Simulation summary

| compound | system | method | remark | segregation energy from a substitutional site in bulk Ru (negative if bound) [eV] |
|---|---|---|---|---|
| Ga-doped (10-11)[1-210] symmetric tilt GB in hcp Ru | substituting on the most compressed Ru site, one solute atom per 0.66 nm² | r2SCAN | this method missed its lab check | -0.59 |